| formula | system | method | remark | result |
|---|---|---|---|---|
| clean (110) facet of W | reaction Mo(cht)(CO)3 → C10H7MoO3* + H* (by C-H scission; Mo(cht)(CO)3 = tricarbonyl(cycloheptatriene)molybdenum) at a full inhibitor layer of pyridine (bound by pyridine → C5H4N* + ½ H2; 4.7 per nm²), 1.48 nm² supercell | r²SCAN+rVV10 | not checked against measurements; the inhibitors move aside, over an unknown barrier; the reference layer relaxed to a lower form | TS energy relative to separated reactants 2.38 eV; activation barrier relative to the adsorbed state 3.00 eV; inhibitor-induced shift in transition-state energy (inhibited minus uninhibited surface, each at its best site) 8.49 eV |
| clean (111) facet of Pt | reaction [C2H3O2]* + Hf(NMe2)4 → NMe2* + [C2H3O2]Hf(NMe2)3* (Hf(NMe2)4 = tetrakis(dimethylamido)hafnium) at a full inhibitor layer of acetic acid (bound by AcOH → C2H3O2* + ½ H2; 7.2 per nm²), 1.67 nm² supercell | r²SCAN+rVV10 | not checked against measurements; a structure isn't fully relaxed; from a constrained structure, not a true saddle | TS energy relative to separated reactants 2.65 eV; activation barrier relative to the adsorbed state 3.22 eV |
| amorphous SiO2 film surface with an areal OH density of 4.1/nm² | reaction O-[C5H10F3Si]* + MoO2Cl2 → O-MoOCl2(O[C5H10F3Si])* at a full inhibitor layer of (dimethylamino)dimethyl(3,3,3-trifluoropropyl)silane (bound by SiMe2(C2H4CF3)(NMe2) + H* → SiC5H10F3* + C2H7N; 2.1 per nm²), 1.45 nm² supercell | r²SCAN+rVV10 | not checked against measurements; an unconfirmed saddle; one patch of a glass that a learned potential made; the slab has a lower form | TS energy relative to separated reactants 1.29 eV; activation barrier relative to the adsorbed state 1.84 eV |
| amorphous HfO2 film surface with an areal OH density of 6.7/nm² | reaction [C2H3O2]* + HfCp(OMe)3 → OMe* + [C2H3O2]Hf(C5H5)(OMe)2* (HfCp(OMe)3 = (cyclopentadienyl)trimethoxohafnium) at a full inhibitor layer of acetic acid (bound by AcOH + OH* → C2H3O2* + H2O; 6.7 per nm²), less one molecule per cell,, 1.19 nm² supercell | rev-vdW-DF2//r²SCAN+rVV10 | not checked against measurements; a higher saddle may lie on the way; an unconfirmed saddle; one patch of a glass that a learned potential made | TS energy relative to separated reactants 0.60 eV; activation barrier relative to the adsorbed state 1.24 eV |
| clean TiN(100) surface | reaction Mo(CO)6 → Mo(CO)5* + CO* at a full inhibitor layer of aniline (bound by aniline → C6H6N* + ½ H2; 4.5 per nm²), 1.78 nm² supercell | rev-vdW-DF2//r²SCAN+rVV10 | not checked against measurements; from a constrained structure, not a true saddle; the inhibitors move aside, over an unknown barrier | TS energy relative to separated reactants 4.27 eV; activation barrier relative to the adsorbed state 4.51 eV; inhibitor-induced shift in transition-state energy (inhibited minus uninhibited surface, each at its best site) 4.84 eV |
| clean (111) facet of Cu | reaction Ru(EtCp)2 → Ru(EtCp)* + EtCp* (Ru(EtCp)2 = bis(ethylcyclopentadienyl)ruthenium) at a full inhibitor layer of butanoic acid (bound by nPrCOOH → C4H7O2* + ½ H2; 6.1 per nm²), 1.48 nm² supercell | optB88-vdW//r²SCAN+rVV10 | not checked against measurements; a surface atom is drawn up, over an unknown barrier; from a constrained structure, not a true saddle; the inhibitors move aside, over an unknown barrier | TS energy relative to separated reactants 3.33 eV; activation barrier relative to the adsorbed state 3.99 eV |
| non-crystalline Si3N4 with 4.3 surface NH2 and 4.3 surface NH per square nanometer | reaction N-H* + HfCl4 → N-HfCl3* + HCl at a full inhibitor layer of phenol (bound by phenol → C6H5O* + H*; 1.7 per nm²), 1.16 nm² supercell | optB88-vdW//r²SCAN+rVV10 | not checked against measurements; its edge-sharing tetrahedra may be unusually reactive; one patch of a glass that a learned potential made; the slab has a lower form | TS energy relative to separated reactants -1.36 eV; activation barrier relative to the adsorbed state 0.59 eV; inhibitor-induced shift in transition-state energy (inhibited minus uninhibited surface, each at its best site) -0.13 eV; ΔE_rxn (separated reactants → adsorbed products) -2.02 eV; energy of the separated products relative to the separated reactants -0.92 eV |
| bare Ru(0001) | reaction Hf(NMe2)4 → Hf(NMe2)3* + NMe2* (Hf(NMe2)4 = tetrakis(dimethylamido)hafnium) at a full inhibitor layer of 1-hexene (bound by BuCHCH2 → C6H11* + ½ H2; 4.4 per nm²), 1.57 nm² cell | rev-vdW-DF2//r²SCAN+rVV10 | not checked against measurements; from a constrained structure, not a true saddle | TS energy relative to separated reactants 4.17 eV; activation barrier relative to the adsorbed state 4.75 eV; inhibitor-induced shift in transition-state energy (inhibited minus uninhibited surface, each at its best site) 6.73 eV |
| (0001) facet of wurtzite-type ZnO bearing 5.6 bridging hydroxyl (OH) groups per square nanometer | reaction O-[C3H9Si]* + MoO2Cl2 → O-MoOCl2(O[C3H9Si])* at a full inhibitor layer of (dimethylamino)trimethylsilane (bound by SiMe3(NMe2) + H* → SiC3H9* + C2H7N; 2.8 per nm²), 1.44 nm² supercell | r²SCAN+rVV10 | not checked against measurements; other bonds change too; the polar slab has an unscreened field; the top may be a constrained point on the way into the layer | TS energy relative to separated reactants 0.66 eV |
| amorphous MoO3 slab with a surface OH density of 4.1 per nm², modeling the native oxide on molybdenum | reaction O-H* + MoCl5 → O-MoCl4* + HCl at a full inhibitor layer of acetic acid (bound by AcOH + OH* → C2H3O2* + H2O; 4.1 per nm²), less one molecule per cell,, 1.46 nm² supercell | rev-vdW-DF2//r²SCAN+rVV10 | not checked against measurements; a structure isn't fully relaxed; from a constrained structure, not a true saddle; one patch of a glass that a learned potential made; the products lie above the transition state; the reference layer relaxed to a lower form | TS energy relative to separated reactants -0.44 eV; inhibitor-induced shift in transition-state energy (inhibited minus uninhibited surface, each at its best site) -0.23 eV |